First-principles data

[DFT (r2SCAN)] Al4CaFe(001) surface (Pmma): E_surf = 1.0 J m-2
[the RPA on the volume (on r2SCAN's orbitals)] K2Mg3P4Si (C222): volume in the random-phase approximation = 23.76 Å³/atom
[hybrid DFT (HSE06)] Ba3O12SrTi4 (I4mm): calculated VBM–CBM gap = 3.3 eV
[DFT (r2SCAN)] Ag7Na6 (R-3m): net magnetic moment μ = 0.0 Bohr magnetons per atom